First-principles data

compound  symmetry  case  method  remark  result  observed
Si3CGe2  P3m1  (11-20) surface, 5.5 Å film  PBEsol  -  surface energy 0.80 J/m2  -
Al₂PAs  Pmn2₁  (100) face, 9.9 Å thick  rSCAN  doubtful: it includes the strain energy of another functional's geometry  surface energy 0.94 J/m2  -
CsRbAgBiBr₆  P4mm  -  PBEsol  -  calculated band gap 0.00 eV  -
SnO₂  P3₁21  (0001) face, 10.4 Å thick  PBE+D3(BJ)  -  ionization energy 7.18 eV  SnO2 (P42/mnm): ionisation energy 7.9 eV (valence band maximum relative to vacuum)
Cd3Hg2Se2Te3  Cm  neutral Te-on-Se antisite (next to 4 Cd), 30-atom cell, from the pure elements  PBE+D3(BJ)  doubtful: it includes the strain energy of another functional's geometry  defect formation energy 0.38 eV  -
W₄SSe₇  P3m1  neutral interstitial Se, simulation box of 36 atoms  PBE0@PBE  -  calculated widest gap near the Fermi level 1.439 eV; calculated gap between filled and empty levels 1.439 eV  -
WMoN2  P3m1  -  PBEsol  -  density of states within about 0.4 eV of the Fermi level 0.397 states/eV per atom  -
Bi₂Te₃  -  neutral vacant Te site (3-fold site) in a sheet, simulation box of 35 atoms  r²SCAN+D4  -  ionization energy 5.08 eV  -
Ge3Si5  Pm  -  PBE  -  density 3.455 g/cm³; mean distance to the nearest neighbour 2.384 Å; lattice constant a 5.553 Å; lattice constant b 3.939 Å; lattice constant c 7.874 Å; β of the conventional cell 90.01 °  -
9R-ZnS  R3m  (11-20) face, 7.7 Å thick  r2SCAN  -  ionization energy 6.46 eV  ZnS (phase not stated): ionisation energy 7.5 eV
InGa₂As₃  Imm2  (100) face, 4.1 Å thick  PBEsol  -  surface energy 0.52 J/m2  -
TiSnSi₈C₁₀  Pm  -  GFN1-xTB (tight binding)  -  hole mass (harmonic mean over directions) 1.205 m_e; shear modulus (Hill average) 110.4 GPa; Young's modulus (Hill average) 278.8 GPa; highest zone-centre vibration of the computed cell 858.5 cm⁻¹; energy of mixing from SnSi4C5 and TiSi4C5 in the R3m structure -11.78 meV/atom  -
Li₄Cl₃Br  Cmmm  Se on the Br site, 1/4 substitution  RPBE  doubtful: it includes the strain energy of another functional's geometry  substitution energy 2.65 eV  -
CsRbO₆Cl₂  R3m  -  PBE  -  shear modulus (Hill average) 4.88 GPa; Young's modulus (Hill average) 12.37 GPa; elastic constant C11 27.69 GPa; elastic constant C12 10.43 GPa; elastic constant C13 8.90 GPa; elastic constant C33 5.91 GPa  -
inverse Heusler Mn₂RuSi  F-43m  (110) face, 8.1 Å thick  r2SCAN  -  calculated band gap 0.00 eV  -
Sc₂Pt  Pnma  (001) face, 16.5 Å thick  PET-MAD-S 1.6 (machine-learned potential)  -  surface energy 1.41 J/m2  -